Computed values

Compound, Symmetry, System, Functional, Density of states within about 0.4 eV of the Fermi energy [states/eV per atom]
Ba2Rh, P-3m1, "neutral vacant Rh site (site 2 of 2), 36-atom cell", hybrid DFT (HSE06), 0.575
Ga3La2PdZn4, P-4m2, "neutral antisite Pd on the Zn sublattice (site 3 of 3), 30-atom cell", BEEF-vdW, 0.473